DFT results

PET-OMat-S (machine-learned potential) predicts that Al1 Ga7 N8 (P3m1) has an energy of mixing from AlN and GaN in the P63mc structure of 2.215 meV/atom.